Computed values

chalcopyrite CuGaSe2 (I-42d, #122), Mo_{Ga}, Mo doping level: 25% / TPSSh / M_tot per cell 1 Bohr magnetons / largest single-site spin moment (m_max) 0.834 Bohr magnetons
tetragonal MgCd6ZnSe8 (P-42m, #111), V_{Cd}^{×} (site 2 of 3), 32 atoms/cell / TM (remark: doubtful: the moment doesn't fit the electron count, so bands are partly filled on this k-mesh) / M_tot per cell 1.343 Bohr magnetons / largest single-site spin moment (m_max) 0.190 Bohr magnetons